First-principles data

According to GGA-PBEsol, In3Mg8 (C2/m, #12) has a density of states within about 0.4 eV of the Fermi level of 0.409 states/eV per atom.